perovskite CaTiO3 with 1 Ce for Ti in 8 formula units, stress-free, space group P1 by GGA-PBEsol (remark: not checked against measurements) => lowest zone-center optical phonon (40-atom cell, no LO-TO splitting) 82 cm-1, highest zone-center optical phonon (40-atom cell, no LO-TO splitting) 776 cm-1
MgO/ZnO superlattice (rock salt, (001) orientation), 2 and 1 cation planes in turn, stress-free, space group I4/mmm by GGA-PBEsol (remark: not checked against measurements) => lowest zone-center optical phonon (24-atom cell, no LO-TO splitting) 101 cm-1, highest zone-center optical phonon (24-atom cell, no LO-TO splitting) 638 cm-1
Ruddlesden-Popper Ca4Zr3O10, (001) film at +2% biaxial strain, space group Pc by GGA-PBEsol (remark: not checked against measurements; the Ruddlesden-Popper cell can't hold tilts that may lower it) => lowest zone-center optical phonon (34-atom cell, no LO-TO splitting) 75 cm-1, highest zone-center optical phonon (34-atom cell, no LO-TO splitting) 732 cm-1
coherent, periodic (110) multilayer of perovskite-phase SrZrO<sub>3</sub> and BaZrO<sub>3</sub>, 1 and 1 cation planes in turn, stress-free, space group P42/nmc by GGA-PBEsol (remark: not checked against measurements; its symmetry isn't settled; a negative frequency is imaginary) => lowest zone-center optical phonon (40-atom cell, no LO-TO splitting) -9 cm-1, highest zone-center optical phonon (40-atom cell, no LO-TO splitting) 780 cm-1
anatase-structured TiO<sub>2</sub>–GeO<sub>2</sub> ordered as a (100) superlattice, 2 and 1 cation planes in turn, stress-free, space group Imma by GGA-PBEsol (remark: not checked against measurements) => lowest zone-center optical phonon (36-atom cell, no LO-TO splitting) 104 cm-1, highest zone-center optical phonon (36-atom cell, no LO-TO splitting) 810 cm-1
perovskite SrZrO3 with 1 Nb for Zr and 1 N for O in 8 formula units, lowest arrangement found, stress-free, space group P1 by GGA-PBEsol (remark: not checked against measurements) => lowest zone-center optical phonon (40-atom cell, no LO-TO splitting) 69 cm-1, highest zone-center optical phonon (40-atom cell, no LO-TO splitting) 875 cm-1
perovskite BaTiO<sub>3</sub> with 4 K at Ba sites and 4 Nb at Ti sites among 8 formula units, one quasi-random cell, stress-free, space group Cc by GGA-PBEsol (remark: not checked against measurements) => lowest zone-center optical phonon (40-atom cell, no LO-TO splitting) 63 cm-1, highest zone-center optical phonon (40-atom cell, no LO-TO splitting) 846 cm-1
rock-salt CaO with 4 Zn for Ca in 16 formula units, one quasi-random cell, stress-free, space group P1 by GGA-PBEsol (remark: not checked against measurements; functionals give different space groups) => lowest zone-center optical phonon (32-atom cell, no LO-TO splitting) 62 cm-1, highest zone-center optical phonon (32-atom cell, no LO-TO splitting) 505 cm-1